Simulation summary

Crystal, Symmetry, System, Theory, Lowest optical phonon frequency at Γ (imaginary shown as negative) [cm⁻¹]
monoclinic Pb₃Sn, C2/m, -, r2SCAN meta-GGA, 21.61
tetragonal K₄PbTe₃, I4/mcm, -, PET-OMAD-S (machine-learned potential), -56.17
trigonal BaCa₂Sb₂, P3̄m1, -, GGA-PBE, 68.59
Ga2NAs, P-4m2, +3.38% shear strain between [100] and [001], revPBE, 92.81